| Crystal | Case | Method | Remark | Result |
|---|---|---|---|---|
| β-Si3N4(0001) with 6.0 NH2 and 6.0 NH per nm² | etch step (*N)2SiF2 + CH2F2(g) → (*N)SiF3 + *N(CH2F) (CH2F2 breaking the Si-N back bond; once the site has reacted with 1 HF; the site also has a dative bond to *NH2), 1.50 nm² cell | HSE06-D3(BJ)//r²SCAN+rVV10 | not checked against measurements | initial-state adsorption energy E$_{ads}$ (negative values indicate binding) -0.35 eV; reaction energy from the separated reactants to the product 0.05 eV |
| organosilicate glass (SiCOH) with 25% of the bridging O atoms replaced by CH$_{2}$ (Si$_{32}$C$_{16}$O$_{48}$H$_{32}$ supercell) | reaction Si-O + HF → Si-F + H-O of one molecule with one Si-O bond, scissile bond of 1.62 Å chosen to give a low-energy product, attacked Si center 4-fold coordinated by O, departing O 2-fold by Si with a bond angle of 162° | transition-state theory on r²SCAN+rVV10 | not checked against measurements; the glass is a bond-switching model; no tunnelling or back reaction | log10 of the pre-exponential factor in s⁻¹ at 900 °C, including the zero-point contribution 12.4 |